[DFT-LDA] RbAgHgTe₂ (space group I-4m2, tetragonal): volume per atom = 29.3 Å^3/atom